First-principles data

Q: What does rev-vdW-DF2 give for a sheet of ZrSSe (C2/m) (1 layer)?
A: The mean electron effective mass is 0.67 electron masses.

Q: What does PBEsol give for BN (Cmc21) (under +1.6% of biaxial strain in the (11-20) plane)?
A: The lattice constant a is 2.535 Å, the lattice constant b is 4.474 Å and the lattice constant c is 4.273 Å.

Q: What does LDA give for rhombohedral In₂CS (R3m, rhombohedral)?
A: The calculated band gap is 0.00 eV.

As measured, bulk Al4C3 (R-3m) has a band gap of 2.0 eV (approximate value).
Task: estimate the LDA result for the (11-20) surface of rhombohedral Al4C3 (R-3m) (8.3 Å film).
Answer: calculated band gap 0.95 eV